With r2SCAN with HSE06 band edges, we obtain for Li on Cd's site in K3Cd2SbO6 [C2/m] (remark: further charges may be stable) a PL band width W(300 K) for electron capture by the 0 state of 0.63 eV.

With r2SCAN, we obtain for a (10-10)-oriented Cr6MgP4 surface [P-6m2] (terminated by a half layer of Mg, with Cr beneath) a workfunction of 3.68 eV.

With r2SCAN, we obtain for a (110)-oriented AlCuTeS surface [I2_12_12_1] (CuAlS2-terminated, with CuAlTe2 beneath and, on the other side, CuAlTe2-terminated, with CuAlS2 beneath) an averaged surface energy E_surf of 0.39 J/m2, an energy of occupied surface states above the valence band maximum of 0.27 eV and an average tensile surface stress (τ_11 + τ_22)/2 of 0.2 N/m.

Calculations on a Si_As center in RuTaAs [F-43m] with r2SCAN with HSE06 band edges yield a (0/-) level relative to the valence band maximum of 0.01 eV and a (0/-) level's depth below the conduction band minimum of 1.32 eV.

With r2SCAN, we obtain for a (100)-oriented CsCl-type InNi surface (terminated by a half layer of In, with Ni beneath) a perpendicular relaxation of the outermost indium atoms away from the slab's central plane of -0.17 Å.

Calculations on a (0001)-oriented BiAsSe3 surface [R3m] (Se-terminated, with Bi beneath, from the bulk band edges) with HSE06 yield an E_vac − E_CBM of 4.99 eV.

Calculations on Mg_Zr-V_O in monoclinic ZrO2 [P2_1/c] with r2SCAN yield a (0/-) level relative to the valence band maximum of 3.54 eV and a (-/2-) level relative to the valence band maximum of 4.16 eV.

Calculations on a V_Sc center in Sc2Pr2BaO7 [P4_2/mnm] with r2SCAN with HSE06 band edges (remark: 4f levels left out) yield a (3+/2+) level relative to the valence band maximum of 0.09 eV, a (3+/2+) level's depth below the conduction band minimum of 5.08 eV, a (2+/+) level relative to the valence band maximum of 0.83 eV, a (2+/+) level's depth below the conduction band minimum of 4.35 eV, a (+/2-) level relative to the valence band maximum of 1.30 eV and a (+/2-) level's depth below the conduction band minimum of 3.88 eV.

With r2SCAN with HSE06 band edges, we obtain for Ag vacancy in Ag8GeS6 [Pna21] (site 4a at 0.01 0.02 0, in the growth that favours it most) a formation energy E_f of the defect with charge 0 for a Fermi level at the top of the valence band of 0.96 eV and a formation energy E_f of the defect with charge -1 for a Fermi level at the top of the valence band of 1.02 eV.

With r2SCAN, we obtain for the (0001) surface of CoNi7 [P-6m2] (ending in CoNi3 over 4 Ni) a workfunction of 5.06 eV.

With r2SCAN, we obtain for a (110)-oriented half-Heusler PdYSb surface (PdYSb-terminated, with PdYSb beneath, from the bulk band edges) an E_vac − E_CBM of 3.34 eV.

Calculations on a (101)-oriented MoLa2O5 surface [I4/m] (O-terminated, with LaO beneath, from the bulk band edges) with r2SCAN+U yield an ionisation energy of 4.70 eV.

With r2SCAN, we obtain for a (111)-oriented GaTaCo2 surface [Fm-3m] (terminated by a half layer of Ga, with Co beneath) a workfunction of 4.75 eV.

Calculations on a N_Se center in ullmannite-type IrBiSe (defect formation energy minimized over growth conditions) with r2SCAN with HSE06 band edges yield a formation energy E_f of the defect with charge +3 for a Fermi level at the top of the valence band of 3.19 eV, a formation energy E_f of the defect with charge +2 for a Fermi level at the top of the valence band of 3.75 eV, a formation energy E_f of the defect with charge +1 for a Fermi level at the top of the valence band of 3.62 eV, a formation energy E_f of the defect with charge 0 for a Fermi level at the top of the valence band of 4.17 eV and a formation energy E_f of the defect with charge -1 for a Fermi level at the top of the valence band of 4.83 eV.

With r2SCAN, we obtain for a (051)-oriented Cu2SiO3 surface [Imm2] (terminated by a half layer of O, with Cu beneath, from the bulk band edges) an ionisation energy of 6.13 eV.

Calculations on a (100)-oriented AlIn2Sb3 surface [I-4m2] (AlIn2Sb3-terminated, with AlIn2Sb3 beneath) with r2SCAN+rVV10 yield a surface formation energy of 0.61 J/m2.

With r2SCAN, we obtain for Au migration by the interstitial mechanism in YF3 [Pnma] (orthorhombic, charge +3) a migration barrier for 3D percolation of 1.62 eV.

With r2SCAN, we obtain for a (10-2)-oriented InSc6S3 surface [P2_1/m] (ScIn-terminated, with Sc4S beneath) a surface formation energy of 0.98 J/m2.

Calculations on a (01-12)-oriented MnSnB2O6 surface [R-3] (terminated by a half layer of O, with a half layer of B2O2, a half layer of O and MnSn beneath) with r2SCAN+U yield a perpendicular relaxation of the outermost oxygen atoms away from the slab's central plane of -1.85 Å.

With r2SCAN+rVV10, we obtain for a (110)-oriented ordered ZnTe0.5Se0.5 surface [I-42d] (Zn-terminated, with TeSe beneath) a surface formation energy of 0.48 J/m2.

Calculations on a V_Zn center in Zn2SrBaO2Se2 [P3m1] (Wyckoff 1c, x = 2/3, y = 1/3, z = 0.77) with HSE06 yield a (4+/3+) level relative to the valence band maximum of 0.05 eV, a (4+/3+) level's depth below the conduction band minimum of 3.09 eV, a (3+/2+) level relative to the valence band maximum of 0.15 eV, a (3+/2+) level's depth below the conduction band minimum of 2.99 eV, a (2+/0) level relative to the valence band maximum of 0.74 eV and a (2+/0) level's depth below the conduction band minimum of 2.40 eV.

Calculations on a (001)-oriented CdBaS2 surface [Pnma] (S-terminated, with Cd beneath, from the bulk band edges) with r2SCAN+rVV10 yield an ionisation energy of 6.08 eV.

With r2SCAN, we obtain for a (121)-oriented AlGdO3 surface [Imma] (terminated by 2 O, with O beneath) a μ_loc (topmost Gd atoms) of 6.84 μB.

With r2SCAN, we obtain for the (112) surface of La2MnPt3Si4 [P-4m2] (ending in Pt over Si) a μ_loc (topmost Mn atoms) of 3.70 μB.

Calculations on a H_i center in In2Ba4Te2Se5 [P4/mbm] with HSE06 yield a (+/-) level relative to the valence band maximum of 1.91 eV and a (+/-) level's depth below the conduction band minimum of 0.76 eV.

Calculations on a (001)-oriented GdLa15O24 surface [C2] (LaO3-terminated, with 2 La beneath, from the bulk band edges) with HSE06 yield an E_vac − E_CBM of 0.12 eV.

Calculations on Zn_In-V_P in InP with HSE06 yield a (2+/0) level relative to the valence band maximum of 0.54 eV and a (2+/0) level's depth below the conduction band minimum of 0.81 eV.

Calculations on a (10-11)-oriented quartz-type GaPO4 surface (terminated by a half layer of Ga, with GaO beneath, from the bulk band edges) with HSE06 yield an E_vac − E_CBM of 3.36 eV.

Calculations on a Mg_Nd center in Mo4Nd2TlLiO16 [C2/c] with HSE06 (remark: further charges may be stable; 4f levels left out) yield a (0/-) level relative to the valence band maximum of 0.62 eV and a (0/-) level's depth below the conduction band minimum of 3.19 eV.

Calculations on the (103) surface of BaIr2B2 [I4/mmm] (ending in Ir over B) with r2SCAN yield a workfunction of 3.32 eV.

Calculations on a dilute Si solute in ErPdAs [Pnma] with r2SCAN (remark: it replaces As; with a chemical potential of -0.84 eV for the replaced atom) yield an impurity solution energy relative to its pure element of -0.07 eV.

With HSE06, we obtain for Hf_La-N_O in hexagonal La2O3 a (3+/0) level relative to the valence band maximum of 2.11 eV and a (3+/0) level's depth below the conduction band minimum of 3.20 eV.